spinel Fe$_{2}$MnO$_{4}$ by r2SCAN+U+rVV10, Reuss's bound at 300 K -> B$_{Reuss}$ at 300 K at the r2SCAN+U level 170.6 GPa; vs lab value: bulk modulus = 185 GPa (spinel)
Ni$_{2}$GeO$_{4}$ (Fd-3m) by r2SCAN+U+rVV10, Reuss's bound at 300 K -> B$_{Reuss}$ at 300 K at the r2SCAN+U level 205.6 GPa; vs lab value: bulk modulus = 203 GPa